H-terminated Si(111) with one H per top-layer Si atom, etch step (*Si)GeBr3 + Br(g) → *Si• + GeBr4(g) (Br• breaking the last Ge-Si back bond, from the Ge side), simulation cell with a 1.15 nm² cross-section parallel to the surface; RPBE//r²SCAN+rVV10 (remark: r2SCAN+rVV10 missed its lab check on barriers; a barrierless path may exist; semilocal DFT tends to lower or remove radicals' barriers; the saddle covers only a later part of the step; the saddle covers only part of the step); reverse barrier from the adsorbed products 1.10 eV
hydroxylated α-quartz SiO2(0001) (9.7 geminal silanols/nm²), etch step (*O)2SiF2 + Cl2(g) → (*O)SiClF2 + *OCl (Cl2 breaking the Si-O back bond), computational cell spanning 1.44 nm² in the surface plane; RPBE//r²SCAN+rVV10 (remark: r2SCAN+rVV10 missed its lab check on barriers; a ligand bridges two atoms, which the equation doesn't show; a lower path may exist); E_a,rev 0.20 eV